Simulation summary

monoclinic Eu₂NiCuAl₄ (Pm) by SevenNet-l3i5 (machine-learned potential) -> volume 19.9 Å³/atom
orthorhombic HfTi₃Pt₆ (Amm2) by r2SCAN meta-GGA -> volume 16.2 Å³/atom
BaMgAgAl (R3m) by PET-OMAD-S (machine-learned potential) -> volume 28.6 Å³/atom
monoclinic HfTa₆Mo₂ (C2/m) by r2SCAN meta-GGA -> volume 17.8 Å³/atom
tetragonal MgZrNi₂Bi₂ (I-42d) by PET-OMat-S (machine-learned potential) -> volume 20.4 Å³/atom
monoclinic CoPd₂ (C2/m) by r2SCAN meta-GGA -> volume 13.9 Å³/atom
cubic Mn₄Co₈ZnIn₃ (Pm-3m) by MACE-MPA-0 (machine-learned potential) -> volume 13.2 Å³/atom
tetragonal Nb₅Ir₄Pd (P4/mmm) by DFT (PBEsol) -> volume 15.6 Å³/atom